Computed values

We ran r²SCAN+rVV10 on the reaction Ca-O + NH3 → Ca-NH2 + H-O of one molecule with one Ca-O bond in vitreous CaMgSi2O6 (at one 2.44 Å bond picked as typical, with the attacked Ca bonded to 5 O, and the leaving O to 1 Si, 1 Mg and 2 Ca at angles of 90°, 95° and 123° to the bond, at the transition state) (remark: a learned potential made the glass; other bonds change too; a higher saddle may lie on the way) and found that its imaginary vibrational frequency with the remaining glass atoms frozen is 208 cm⁻¹, its Ca–O distance (attacked atom to leaving atom) is 2.99 Å, its separation between the Ca under attack and the incoming molecule's N is 2.32 Å, its N(molecule)–H(transferred) distance is 1.69 Å and its distance between the leaving O and the transferred H is 1.09 Å. We ran r²SCAN+rVV10 on the reaction Zn-O + H2 → Zn-H + H-O of one molecule with one Zn-O bond in amorphous Zn2SiO4 (at one 1.87 Å bond picked as typical, with the attacked Zn bonded to 4 O, and the leaving O to 1 Si and 2 Zn at angles of 111° and 127° to the bond, at the transition state) (remark: a learned potential made the glass; reducing the cations instead may be far more favourable) and found that its imaginary vibrational frequency with the remaining glass atoms frozen is 711 cm⁻¹, its Zn–O distance (attacked atom to leaving atom) is 2.29 Å, its separation between the Zn under attack and the incoming molecule's attacking H is 1.64 Å, its distance between the attacking H of the molecule and the transferred H is 1.03 Å and its distance between the leaving O and the transferred H is 1.20 Å. We ran r²SCAN+rVV10 on the reaction Hf-O + NH3 → Hf-NH2 + H-O of one molecule with one Hf-O bond in vitreous Hf2Si2O5N2 (at one 2.03 Å bond picked as typical, with the attacked Hf bonded to 5 O and 1 N, and the leaving O to 1 Si and 2 Hf at angles of 84° and 131° to the bond, at the transition state) (remark: a learned potential made the glass; other bonds change too; the attacked bond doesn't fully break) and found that its imaginary vibrational frequency with the remaining glass atoms frozen is 273 cm⁻¹, its Hf–O distance (attacked atom to leaving atom) is 2.20 Å, its separation between the Hf under attack and the incoming molecule's N is 2.42 Å, its N(molecule)–H(transferred) distance is 2.39 Å and its distance between the leaving O and the transferred H is 0.98 Å. We ran r²SCAN+rVV10 on the reaction La-O + H2O → La-OH + H-O of one molecule with one La-O bond in amorphous La2Hf2O7 (at one 2.5 Å bond picked for a low product, with the attacked La bonded to 7 O, and the leaving O to 2 Hf and 1 La at angles of 105° and 108° to the bond, at the transition state) (remark: a learned potential made the glass; other bonds change too; the attacked bond doesn't fully break) and found that its imaginary vibrational frequency with the remaining glass atoms frozen is 269 cm⁻¹, its La–O distance (attacked atom to leaving atom) is 2.97 Å, its separation between the La under attack and the incoming molecule's O is 2.47 Å, its O(molecule)–H(transferred) distance is 1.19 Å and its distance between the leaving O and the transferred H is 1.21 Å. We ran r²SCAN+rVV10 on the reaction Si-CH3 + H2S → Si-SH + CH4 of one molecule with one Si-CH3 bond in Si30C10O55H30 model of organosilicate glass (SiCOH) with a methyl-to-silicon ratio of 1:3 (transition state for one representative 1.83 Å Si–C bond, attacked Si coordinated by 3 O and 1 C, leaving C by 3 H and 1 Si at 110°, 111° and 112° to that bond) (remark: the glass is a bond-switching model) and found that its imaginary vibrational frequency with the remaining glass atoms frozen is 662 cm⁻¹, its Si–C distance (attacked atom to leaving atom) is 2.16 Å, its separation between the Si under attack and the incoming molecule's S is 2.60 Å, its S(molecule)–H(transferred) distance is 1.81 Å and its distance between the leaving C and the transferred H is 1.27 Å. We ran r²SCAN+rVV10 on the reaction Si-O + H2 → Si-H + H-O of one molecule with one Si-O bond in vitreous La2Si2O7 (at the transition state, for one typical 1.61 Å Si–O bond, with the attacked Si bonded to 4 O and the leaving O to 1 Si and 2 La at 100° and 143° to the bond) (remark: a learned potential made the glass; the attacked bond doesn't fully break) and found that its imaginary vibrational frequency with the remaining glass atoms frozen is 1114 cm⁻¹, its Si–O distance (attacked atom to leaving atom) is 1.71 Å, its separation between the Si under attack and the incoming molecule's attacking H is 1.74 Å, its distance between the attacking H of the molecule and the transferred H is 1.16 Å and its distance between the leaving O and the transferred H is 1.15 Å. We ran r²SCAN+rVV10 on the reaction Te-O + NH3 → Te-NH2 + H-O of one molecule with one Te-O bond in vitreous TeO2 (transition state for one 1.95 Å Te–O bond chosen for a low TS energy, attacked Te bonded to 4 O, leaving O bonded to 2 Te with a bond angle of 134°) (remark: a learned potential made the glass; leaves out any barrier to the bond's final parting) and found that its imaginary vibrational frequency with the remaining glass atoms frozen is 652 cm⁻¹, its Te–O distance (attacked atom to leaving atom) is 2.32 Å, its separation between the Te under attack and the incoming molecule's N is 2.10 Å, its N(molecule)–H(transferred) distance is 1.32 Å and its distance between the leaving O and the transferred H is 1.15 Å. When the reaction Si-O + H2 → Si-H + H-O of one molecule with one Si-O bond in vitreous Al2SiO5 (at the transition state, for one typical 1.64 Å Si–O bond, with the attacked Si bonded to 4 O and the leaving O to 1 Si and 2 Al at 128° and 132° to the bond) is calculated with r²SCAN+rVV10 (remark: a learned potential made the glass; other bonds change too), the imaginary vibrational frequency with the remaining glass atoms frozen is 682 cm⁻¹, the Si–O distance (attacked atom to leaving atom) is 1.98 Å, the separation between the Si under attack and the incoming molecule's attacking H is 1.55 Å, the distance between the attacking H of the molecule and the transferred H is 1.07 Å and the distance between the leaving O and the transferred H is 1.16 Å. When the reaction Si-O + CH3OH → Si-OCH3 + H-O of one molecule with one Si-O bond in organosilicate glass (SiCOH) with one methyl group to each Si (modelled as Si22C22O33H66) (at one 1.63 Å bond picked as typical, with the attacked Si bonded to 3 O and 1 C, and the leaving O to 2 Si at an angle of 148° to the bond, at the transition state) is calculated with r²SCAN+rVV10 (remark: the glass is a bond-switching model), the imaginary vibrational frequency with the remaining glass atoms frozen is 85 cm⁻¹, the Si–O distance (attacked atom to leaving atom) is 1.93 Å, the separation between the Si under attack and the incoming molecule's O is 1.84 Å, the O(molecule)–H(transferred) distance is 1.36 Å and the distance between the leaving O and the transferred H is 1.09 Å.